Simulation summary

Within r2SCAN ΔSCF on r2SCAN+rVV10 geometries, an I atom (bonded to Ti, and to Al of the surface; I-Ti 2.88 Å, I-surface Al 2.61 Å) of intact adsorbed TiI4 on pristine (0001) facet of α-phase Al$_2$O$_3$ (coverage 0.73 per nm²) (remark: not checked against measurements; partly dissociated, with a bond stretched by over 18%; at best metastable, as a reacted form is lower) is found to have a core-level I 3d5/2 binding-energy shift (relative to I bonded to Ti in gaseous titanium tetraiodide) of -1.04 eV, an initial-state part of the I 3d5/2 shift (relative to I bonded to Ti in gaseous titanium tetraiodide) of -0.36 eV and a final-state (screening) part of the I 3d5/2 shift (relative to I bonded to Ti in gaseous titanium tetraiodide) of -0.68 eV.

Within r2SCAN, an O atom (bonded to 3 Ga at 1.87 to 1.95 Å) (the higher in coupling of 2 such) in amorphous Ga-Zn oxide (Ga:Zn = 5:1) (defect-free, quenched sample 3) (remark: such values missed their lab check; a learned potential made the glass) is found to have a NQCC C_Q for ¹⁷O of 4.81 MHz and a η (EFG) of 0.38.